DFT results

| Crystal | Symmetry | System | Theory | Remark | Result |
|---|---|---|---|---|---|
| tetragonal Zr3Fe | P4/mmm | - | PET-OMat-S (machine-learned potential) | - | isotropic shear modulus μ (Hill approximation) 28.96 GPa; aggregate Young's modulus Y (VRH) 79.39 GPa; elastic stiffness constant C11 179.0 GPa; elastic stiffness constant C12 62.28 GPa; elastic stiffness constant C13 75.25 GPa; elastic stiffness constant C33 139.5 GPa |
| hexagonal SrPtSb | P-6m2 | - | AM05 | doubtful | density of states within about 0.4 eV of the Fermi energy 0.476 states/eV per atom |
| trigonal HgAs2 | P-3m1 | (11-20) surface plane, 7.4 Å slab | r2SCAN meta-GGA | - | CBM depth below vacuum 3.92 eV |
| CaNi3Cu2 | P6/mmm | Co substituting for Ni, 1 in 18 | DFT (PBEsol) | doubtful | total magnetization of the cell 2.208 μ_B |